{"compound": "trigonal barium palladium bismuth antimonide (Ba3Pd4Bi2Sb2)", "space_group": "P-3m1", "method": "r²SCAN+rVV10", "interband ε2 (0.5 eV)": 17, "interband ε2 (0.75 eV)": 27, "interband ε2 (1 eV)": 17, "interband ε2 (1.25 eV)": 10, "interband ε2 (1.5 eV)": 11, "interband ε2 (2 eV)": 12}
{"compound": "Sc6PtCu5", "space_group": "Cmmm", "method": "r2SCAN", "states at the Fermi level [per eV per atom]": 0.60}